crystal & symmetry & case & theory & result \\
\hline
orthorhombic Ti$_2$NbAl$_3$ & Cmmm & - & HSE06 & electronic density of states near the Fermi level (within about 0.4 eV) 0.470 states/eV per atom \\
ZrMo2B4 & C2/m & Ta substituting for Mo, 1 in 10 & rMS-RPBEl & electronic density of states near the Fermi level (within about 0.4 eV) 0.338 states/eV per atom \\
tetragonal Ag$_9$In$_2$Bi & P4/mmm & Va$_{In}^{0}$, calculated in a cell of 24 atoms & mBEEF & electronic density of states near the Fermi level (within about 0.4 eV) 0.292 states/eV per atom \\
orthorhombic Sc$_2$Ru$_3$In & Cmmm & In$_{Sc}^{0}$, calculated in a cell of 24 atoms & r2SCAN+D3(BJ)+SOC & electronic density of states near the Fermi level (within about 0.4 eV) 0.918 states/eV per atom \\
cubic TiNb$_3$Al$_{12}$ & Im-3m & - & OFR2 & electronic density of states near the Fermi level (within about 0.4 eV) 0.538 states/eV per atom; formation energy referenced to the Pm-3m phases of TiAl$_3$ and NbAl$_3$ -0.049 meV/atom \\
tetragonal Rh$_5$Ge$_7$ & I4mm & Pb$_{Ge}$ (site 1 of 3), substituted fraction x = 1/21 & SOGGA & electronic density of states near the Fermi level (within about 0.4 eV) 0.413 states/eV per atom \\
tetragonal Rh$_8$Al & I4/mmm & B$_{i}^{0}$, calculated in a cell of 27 atoms & PBEsol & electronic density of states near the Fermi level (within about 0.4 eV) 1.245 states/eV per atom \\
hexagonal Ba$_2$Sr$_3$InGa$_5$ & P-6m2 & - & LDA & electronic density of states near the Fermi level (within about 0.4 eV) 0.571 states/eV per atom \\